copper (Cu) [Fm-3m], free-standing 1.07 nm thick (100) film, 6 atomic layers thick, top surface covered by an ordered chlorine overlayer at 7.8 atoms nm⁻² by RPBE on rescaled r2SCAN geometries (remark: not checked against measurements) => chlorine adsorption energy ΔE_ads per adatom (referenced to ½ Cl₂, negative if favorable, without zero-point correction) -1.62 eV
elemental ruthenium (Ru) [P6₃/mmc], free-standing 0.68 nm thick (11-20) film, 5 atomic layers thick, top surface covered by an ordered chlorine overlayer at 5 atoms nm⁻² by PBEsol on rescaled r2SCAN geometries (remark: not checked against measurements) => chlorine adsorption energy ΔE_ads per adatom (referenced to ½ Cl₂, negative if favorable, without zero-point correction) -2.56 eV
Co [P63/mmc], free-standing 1.19 nm thick (0001) film, 6 atomic layers, with 9.6 Cl atoms/nm² adsorbed in an ordered layer on the top face by r2SCAN on rescaled PBEsol geometries (remark: not checked against measurements; the adsorbed atoms are so close that they probably repel and overlap) => chlorine adsorption energy ΔE_ads per adatom (referenced to ½ Cl₂, negative if favorable, without zero-point correction) -1.00 eV
cobalt disilicide (CoSi₂) [Fm-3m], free-standing 1.13 nm thick (110) film, 6 atomic layers thick, top surface covered by an ordered chlorine overlayer at 5 atoms nm⁻² by r2SCAN (remark: not checked against measurements) => chlorine adsorption energy ΔE_ads per adatom (referenced to ½ Cl₂, negative if favorable, without zero-point correction) -1.99 eV